rhombohedral ordered Mg0.5Cd0.5In0.5Ga1.5O4 [R3m] was studied in SevenNet-l3i5 (machine-learned potential), where its volume equals 12.0 Å³ per atom. A sheet of CdSnSe2 (+1.5% uniaxial strain along a shortest lattice vector) was studied in DFT (PBE) (remark: doubtful), where its CBM depth below vacuum equals 4.23 eV.